r²SCAN predicts that Cu₂AuZn₂ intermetallic (space group #127) has a per-atom electron population of the occupied Cu(3d) states of 9.8, a Cu 3d-band center vs. E_F (occupied states) of -3.30 eV, a per-atom electron population of the occupied Au(5d) states of 9.8, an Au 5d-band center vs. E_F (occupied states) of -4.76 eV, a per-atom electron population of the occupied Zn(3d) states of 10 and a Zn 3d-band center vs. E_F (occupied states) of -7.68 eV.
r2SCAN+U gives lithium bismuth manganese oxide (Li₃BiMnO₆) (space group #5) a shortest Mn–O bond length of 1.90 Å, a shortest Li–O bond length of 1.96 Å and a shortest Bi–O bond length of 2.08 Å.
r²SCAN gives RhPd₅ intermetallic (space group #123) an average Bader charge of Rh of 0.11 e and an average Bader charge of Pd of -0.02 e.
r²SCAN predicts that La₂YAu intermetallic (space group #44) has a volume per atom of 31 Å³ per atom.
r²SCAN predicts that BaPt₃Ag₂ intermetallic (space group #191) has a real part of the relative permittivity at 633 nm of -0.62 and an imaginary permittivity ε″ at 633 nm of 25.
r²SCAN gives barium gallium silicide (Ba₂Ga₇Si) (space group #115) a volume-specific absorption cross-section σ_abs/V of a small sphere in H₂O (400–700 nm) of 11 μm²/μm³ and a volume-specific absorption cross-section σ_abs/V of a small sphere in H₂O (700–1350 nm) of 4.0 μm²/μm³.
r²SCAN predicts that rubidium lanthanum copper oxide (RbLaCuO₃) (space group #12) has a magnetic moment of 0.0 μB per atom.
r²SCAN gives BaRuIrAs2 (space group I-4m2) a shear modulus G of 45.8 GPa, a Young's modulus of 118 GPa, a Poisson's ratio ν of 0.28, a density of 8.94 g/cm^3, a bulk modulus (K) of 86.8 GPa and a universal anisotropy of 1.3.
r2SCAN + SOC predicts that K₂LiV₅O₁₄·5H₂O (space group #2) has a spin splitting of the valence band of 0.00 meV, a linear-in-k valence-band spin-splitting parameter of 0.00 eV Å, a spin-orbit-induced spin splitting in the conduction band of 0.00 meV and a conduction-band spin-splitting coefficient α of 0.00 eV Å.
r²SCAN predicts that Ti4InSnN2 (space group P-6m2) has a ρ × λ (worst axis) of 29.2 ×10⁻¹⁶ Ω m².
r²SCAN predicts that Ca₂Ag₅Zn₂ intermetallic (space group #123) has a spectral reflectance R(λ) at 450 nm of 76 %, a spectral reflectance R(λ) at 550 nm of 78 %, a spectral reflectance R(λ) at 633 nm of 82 % and a spectral reflectance R(λ) at 650 nm of 83 %.
r²SCAN gives LuCoGe (space group Pnma) a shortest Co–Ge bond length of 2.42 Å and a shortest Lu–Co bond length of 2.80 Å.